Computed values

Task: estimate the PBE result for a sheet of Sb4SeTe5 (+0.5% biaxial strain in its plane).
Answer: mean distance to the nearest neighbour 3.028 Å, height between the outermost atoms 7.371 Å, shortest distance from Se to its first shell of neighbours 3.062 Å and longest distance from Se to its first shell of neighbours 3.120 Å

Q: What does GFN1-xTB (tight binding) give for Ga2In3BN6 in Amm2?
A: The volume is 13 Å³ per atom.

Task: estimate the HSE03 result for indium gallium scandium antimonide (InGaScSb3) in I4mm.
Answer: calculated band gap 0.0 eV

Task: estimate the PBEsol result for Ge2 O6 Ti1 Zr1 in Pmm2 (at 3 GPa).
Answer: longest distance from Ti to its first shell of neighbours 1.714 Å and change in volume -3.149 %

Task: estimate the LDA result for F4 H4 N1 Sc1 in I4/mcm (at 2 GPa) (remark: doubtful).
Answer: hole mass (harmonic mean over directions) 1.481 m_e

Q: What does PBE give for a sheet of Ge1 Sb2 Te4 (+1% uniaxial strain along a shortest lattice vector)?
A: The energy relative to the unstrained cell is 0.470 meV/atom and the uniaxial stress, positive in tension is 0.800 N/m.

Task: estimate the PBE+rVV10L result for titanium zirconium selenide (TiZrSe4) in Imma.
Answer: formation energy -1.2 eV per atom

Task: estimate the PBEsol result for zirconium niobium molybdenum nitride (ZrNbMo2N4) in P2/m (+1.5% biaxial strain in the (001) plane, other dimensions held).
Answer: calculated band gap 0.0 eV